Computed values

When C11H17N3O4S (P-1) is calculated with r²SCAN+rVV10, the electron mass (at 7° from [11−1]) is 2.0 m_e, the electron mass (at 21° from [1−10]) is 9.2 m_e and the electron mass (at 8° from [101]) is 36 m_e.
We ran r²SCAN+rVV10 on K3CeP2S8 (P2_1/c) (remark: elastically unstable) and found that its elastic constant (C44) is 5.7 GPa, its elastic constant (C55) is 14.8 GPa, its elastic constant (C66) is 5.0 GPa, its elastic constant (C15) is -6.8 GPa, its elastic constant (C25) is 1.3 GPa and its elastic constant (C35) is -7.0 GPa.
We ran DFT-r2SCAN on Hf6ZnAs2 (P-62m) and found that its bulk modulus is 138 GPa.
We ran DFT-r2SCAN on Sr2Ga2Al (C2/m) and found that its states at the Fermi level per eV per atom of its element (Sr 4d) is 0.41, its states at the Fermi level per eV per atom of its element (Ga 4s) is 0.026, its states at the Fermi level per eV per atom of its element (Ga 4p) is 0.59 and its states at the Fermi level per eV per atom of its element (Al 3p) is 0.20.
We ran r²SCAN+U on Rb8Co3O8 (C2/m) and found that its volume is 23.5 Å³/atom.
When CaAu2Ge2 (I4/mmm) is calculated with DFT-r2SCAN (remark: metallic, and in good metals electrons carry most of the heat), the bulk over shear modulus is 4.48, the longitudinal sound speed is 3.42 km/s, the transverse sound speed is 1.42 km/s, the mean sound speed is 1.61 km/s, the Debye temperature is 175 K and the minimum lattice thermal conductivity is 0.47 W/(m K).
When Y3Ag3Zn2 (P-62m) is calculated with DFT-r2SCAN, the electrons per atom (filled shells, Y 4d) is 2.3, the band centre from the Fermi level (filled shells, Y 4d) is -1.90 eV, the electrons per atom (filled shells, Ag 4d) is 9.8, the band centre from the Fermi level (filled shells, Ag 4d) is -5.13 eV, the electrons per atom (filled shells, Zn 3d) is 9.9 and the band centre from the Fermi level (filled shells, Zn 3d) is -7.46 eV.
We ran DFT-r2SCAN on Sc3RuAl3Ge2 (P-62m) and found that its mean Bader basin volume (Sc) is 11.5 Å³, its mean Bader basin volume (Ru) is 34.8 Å³, its mean Bader basin volume (Al) is 9.5 Å³ and its mean Bader basin volume (Ge) is 29.5 Å³.
We ran DFT-r2SCAN on BaNiIr2 (R3m) and found that its volume is 22.6 Å³/atom.
We ran r²SCAN+U on RbNa2NpI6 (R3) and found that its mean Bader basin volume (Rb) is 30.7 Å³, its mean Bader basin volume (Na) is 10.8 Å³, its mean Bader basin volume (Np) is 24.1 Å³ and its mean Bader basin volume (I) is 58.5 Å³.
We ran DFT-r2SCAN on recoil-free γ-ray resonance absorption by iridium-193 in Sc5IrZn4 (P4/mmm) and found that its isomer shift against Ir metal (Ir) is 1.47 mm/s.
We ran r²SCAN + SOC on KBaGaF6 (P312) and found that its valence spin splitting is 0.00 meV and its conduction spin splitting is 0.00 meV.